Calculated properties

manganese bismuth telluride MnBi$_2$Te$_4$, neutral Te-site vacancy (VTe) (next to 3 Mn) in a sheet, +0.8% in-plane biaxial strain, 28-atom supercell by DFT (PBEsol) -> vertical distance between the top and bottom atoms 10.71 angstrom, avg. 1NN radial relaxation around the defect (+ outward, − inward) 0.166 angstrom, displacement d$_{max}$ of the most displaced host atom 0.373 angstrom
bcc Ta, (110) face, d$_{slab}$ = 13.9 Å by DFT (PBEsol) -> surface energy σ 2.60 J/m^2 [lab value: Ta (Im-3m): mean surface energy = 2.5 J/m² (solid at melting point)]